DFT results

Task: estimate the rev-vdW-DF2 result for GeYSb3Te7 (space group P3m1).
Answer: conduction-band effective mass 0.21 m0

Task: estimate the r2SCAN result for ZnN2H4Te (space group P21).
Answer: conduction-band effective mass 0.44 m0

Task: estimate the PBE result for K2PtBr4 (space group P4/mmm) (biaxial ε∥ = +0.8%, (001) plane).
Answer: conduction-band effective mass 0.77 m0

Task: estimate the r2SCAN result for ScGa3Al4N8 (space group Cm).
Answer: conduction-band effective mass 0.28 m0

Task: estimate the PBE result for Ba2BiTaO6 (space group Pmm2) (ε_[001] = +1%, uniaxial).
Answer: conduction-band effective mass 1.16 m0

Task: estimate the r2SCAN+rVV10 result for TiSiO4 (space group Cmmm).
Answer: conduction-band effective mass 0.89 m0

Q: What does PBE give for RbCdGeAs2 (space group P-1)?
A: The conduction-band effective mass is 0.34 m0.

Q: What does PBE give for a free-standing 2D crystal of Ge2S3Se (using the Sn2S3Se cell parameters) (remark: doubtful)?
A: The conduction-band effective mass is 0.38 m0.

Task: estimate the LDA (VWN) result for C (space group Fd-3m) ((001) in-plane biaxial strain of -3%, no out-of-plane cell relaxation).
Answer: conduction-band effective mass 0.40 m0
When unstrained C (diamond, Fd-3m) is measured, the electron mass is 0.386 m_e (single crystal, conductivity, time-resolved cyclotron resonance).

Q: What does mBJ give for SrTi2GeO6 (space group P4/mmm) (pressure: 6 GPa) (remark: doubtful)?
A: The conduction-band effective mass is 0.73 m0.

Q: What does revTPSS give for a free-standing 2D crystal of GaS?
A: The conduction-band effective mass is 0.55 m0.

Task: estimate the PBE result for WMo2S4Se2 (space group P3m1).
Answer: conduction-band effective mass 0.63 m0

Task: estimate the PBEsol+D3(BJ) result for a free-standing 2D crystal of BiSb3Te6 (biaxial in-plane strain ε = +1%).
Answer: conduction-band effective mass 0.09 m0

Task: estimate the PBE+D4 result for CdHg2Te3 (space group C2) (remark: doubtful).
Answer: conduction-band effective mass 0.35 m0

Q: What does PBE give for PbZrS3 (space group Pnma) (biaxial ε∥ = -2.4%, (010) plane)?
A: The conduction-band effective mass is 0.82 m0.

Task: estimate the PBEsol result for Tl3BiF6 (space group Fm-3m).
Answer: conduction-band effective mass 0.82 m0

Q: What does PBE+D3(BJ) give for Zn4Te3S (space group P-43m) (-1.6% biaxial strain in the (001) plane) (remark: doubtful)?
A: The conduction-band effective mass is 0.11 m0.

Q: What does PBE give for SnSi3C4 (space group Cm)?
A: The conduction-band effective mass is 0.37 m0.

Task: estimate the GLLB-SC result for PbCdS2 (space group P3m1) (remark: doubtful).
Answer: conduction-band effective mass 0.48 m0

Task: estimate the PBE result for Li2SrNb2O7 (space group I4/mmm) (+2% biaxial strain in the (001) plane).
Answer: conduction-band effective mass 0.44 m0

Task: estimate the r2SCAN result for Pb2ZrTiO6 (space group Fm-3m) (remark: doubtful).
Answer: conduction-band effective mass 0.79 m0

Q: What does LDA give for HgZnS2 (space group Cm) (ε_[010] = +3%, uniaxial)?
A: The conduction-band effective mass is 0.08 m0.

Task: estimate the PBE result for Rh2O3(III)-type In2O3 (biaxial ε∥ = +1.5%, (001) plane).
Answer: conduction-band effective mass 0.13 m0
Experimentally, unstrained In2O3 (Ia-3) has an electron mass of 0.3 m_e (density-of-states).

Q: What does GFN1-xTB (tight binding) give for a free-standing 2D crystal of MoSe2?
A: The conduction-band effective mass is 0.59 m0.

Task: estimate the PBEsol result for ScIn4GaN6 (space group C2/m) ((001) in-plane biaxial strain of -2.4%, no out-of-plane cell relaxation).
Answer: conduction-band effective mass 0.14 m0

Task: estimate the r2SCAN+D3(BJ) result for Ca2AlTaO6 (space group P4/mmm) (remark: doubtful).
Answer: conduction-band effective mass 0.42 m0

Q: What does PBEsol give for Sc3InAl2N6 (space group Cm) (biaxial ε∥ = -0.75%, (001) plane)?
A: The conduction-band effective mass is 0.48 m0.

Q: What does LAK give for tetragonal LaOCl (space group P4/nmm) (+4.5% biaxial strain in the (100) plane)?
A: The conduction-band effective mass is 0.92 m0.

Task: estimate the GFN1-xTB (tight binding) result for W4SSe6Te (space group Cm) (biaxial ε∥ = -2.25%, (100) plane) (remark: doubtful).
Answer: conduction-band effective mass 0.48 m0

Task: estimate the r2SCAN result for KBaTiNbO6 (space group F-43m).
Answer: conduction-band effective mass 0.52 m0

Task: estimate the r2SCAN result for Cs2PtI3F3 (space group Fmm2) (remark: doubtful).
Answer: conduction-band effective mass 0.30 m0

Task: estimate the PBEsol result for BaSrZr2O6 (space group Amm2) (biaxial ε∥ = +4.5%, (001) plane).
Answer: conduction-band effective mass 0.48 m0